{"compound": "Ni5GeO8", "space_group": "R-3m, rhombohedral", "method": "r2SCAN+U", "largest atomic moment [μB]": 1.74, "magnetisation [T]": 0.00, "size of the spin polarisation at Fermi level [%]": 100, "lead of parallel spins over the best other order [meV per magnetic atom]": -40}
{"compound": "Hf4V3C3Cl7F", "space_group": "P3m1", "method": "r²SCAN", "largest atomic moment [μB]": 2.37, "magnetisation [T]": 0.00, "size of the spin polarisation at Fermi level [%]": 0.00, "lead of parallel spins over the best other order [meV per magnetic atom]": -144}
{"compound": "CaMn2N2", "space_group": "P-3m1, trigonal", "method": "r²SCAN", "largest atomic moment [μB]": 3.45, "magnetisation [T]": 0.00, "lead of parallel spins over the best other order [meV per magnetic atom]": -462}
{"compound": "Ti3Mo3Si2", "space_group": "R32, rhombohedral", "method": "r²SCAN", "remark": "the magnetic order is undecided", "largest atomic moment [μB]": 0.23, "magnetisation [T]": 0.10, "size of the spin polarisation at Fermi level [%]": 14, "lead of parallel spins over the best other order [meV per magnetic atom]": 3}
{"compound": "FeCoB2", "space_group": "Pmc2_1, orthorhombic", "method": "r²SCAN", "remark": "the magnetic order is undecided", "largest atomic moment [μB]": 1.76, "magnetisation [T]": 0.00, "size of the spin polarisation at Fermi level [%]": 0.00, "lead of parallel spins over the best other order [meV per magnetic atom]": -3}
{"compound": "ZnCoS2", "space_group": "P-4m2, tetragonal", "method": "PBEsol", "largest atomic moment [μB]": 1.60, "magnetisation [T]": 0.00, "lead of parallel spins over the best other order [meV per magnetic atom]": -116}
{"compound": "Li6CuH8", "space_group": "Fm-3m, cubic", "method": "r²SCAN", "largest atomic moment [μB]": 0.30, "magnetisation [T]": 0.00, "size of the spin polarisation at Fermi level [%]": 0.00, "lead of parallel spins over the best other order [meV per magnetic atom]": -24.8}
{"compound": "TaCo4Ga3", "space_group": "R-3m, rhombohedral", "method": "r²SCAN", "largest atomic moment [μB]": 0.84, "magnetisation [T]": 0.30, "size of the spin polarisation at Fermi level [%]": 21, "lead of parallel spins over the best other order [meV per magnetic atom]": 13}
{"compound": "CuAl2-type FeSn2", "measured": "ordered moment 1.6 μB (tetragonal, for Fe, neutron diffraction)", "method": "r²SCAN", "largest atomic moment [μB]": 2.50, "magnetisation [T]": 0.00, "size of the spin polarisation at Fermi level [%]": 0.00, "lead of parallel spins over the best other order [meV per magnetic atom]": -63}
{"compound": "Mg8Ni3Mn2O13", "space_group": "P1, triclinic", "method": "r²SCAN", "largest atomic moment [μB]": 4.12, "magnetisation [T]": 0.09, "lead of parallel spins over the best other order [meV per magnetic atom]": -50}
{"compound": "Fe2Cr3O12", "space_group": "P2_1/c, monoclinic", "method": "r²SCAN", "largest atomic moment [μB]": 3.83, "magnetisation [T]": 0.00, "lead of parallel spins over the best other order [meV per magnetic atom]": -18}
{"compound": "L21 Co2MnSn", "measured": "ordered moment 4 μB (L2_1, for Mn); Co2MnSn (Fm-3m): saturation magnetisation 0.993 T (298 K, effective magnetisation, includes small anisotropy contribution; 100 nm film, ferromagnetic resonance)", "method": "r²SCAN", "remark": "the magnetic order is undecided", "largest atomic moment [μB]": 3.41, "magnetisation [T]": 1.15, "size of the spin polarisation at Fermi level [%]": 28}